BEEF-vdW on rescaled rev-vdW-DF2 geometries run on tin replacing one silicon atom 2.8 Å beneath the C54-phase TiSi2(131) surface terminated by silicon and titanium, indices refer to a cell with a < b < c (remark: the same calculation in rev-vdW-DF2 missed its lab check on pure metals) finished: substitution energy (Sn taken from solid α-Sn, Si returned to solid Si) = 1.59 eV, segregation energy (from the like site 4.6 Å deep, negative if this site is favored) = 0.07 eV